{"compound": "monoclinic Nb4Ta4SnO21", "space_group": "P2/c, No. 13", "method": "HSE", "calculated E_gap [eV]": 2.77}
{"compound": "tetragonal Ba3BN3", "space_group": "P4/mmm, No. 123", "method": "r²SCAN", "net magnetic moment μ [μB/atom]": 0.00}